Computed values

DFT (r2SCAN) predicts that ordered Mg₀.₇₅Hg₀.₂₅Te in P-43m (-1.5% strain applied along the [001] axis) has a lowest zone-center optical phonon frequency (negative if imaginary) of 32.84 cm⁻¹.
DFT (LDA) gives Ni₂SnSb in P-6m2 ((0001) biaxial strain, ε = +1.2%) a calculated band-gap energy of 0.0 eV.
BLYP gives VTiSi₂C₄ in P3m1 a V/N of 12 Å^3/atom.
DFT (PBEsol) gives V3Mo5 in P4/mmm a C33 of 443.3 GPa, a C44 of 71.08 GPa, an isotropic Poisson ratio (VRH) of 0.330, an aggregate compressional wave velocity V_P of 6.445 km/s, a polycrystalline transverse sound velocity of 3.246 km/s and a Debye temperature derived from elastic moduli of 445.9 K.
DFT (r2SCAN) predicts that Si₂GeC in P-4m2 (remark: doubtful: the cell and its end members may not have kept one structure) has an excess enthalpy over a mechanical mixture of F-43m SiC and F-43m SiGe of 453.5 meV per atom.
DFT (r2SCAN) predicts that SrMoF₆ in I4/m (-2% strain applied along the [110] axis) (remark: doubtful: two programs disagree under PBEsol) has a d_min(Sr–first shell) of 2.377 Å and an average transverse strain of -0.606 %.
hybrid DFT (HSE06) predicts that ScMoN₃ in Pmc2₁ has a heat of formation of -0.8 eV per atom.
DFT (r2SCAN) gives K₃BO₃ in P6₃/m (cell parameters taken from Tl₃BO₃) (remark: without LO-TO splitting) a highest phonon wavenumber at q = 0 (without LO–TO splitting) of 1284 cm⁻¹.